Pd4TeSeS6 in P1 was studied in rev-vdW-DF2 (remark: doubtful: it relaxed to a cell whose proportions differ from the given one's by over 8%), where its ΔE$_{mix}$ vs. Pc Pd$_2$SeS$_3$ and Pc Pd$_2$TeS$_3$ equals 3.033 meV/atom.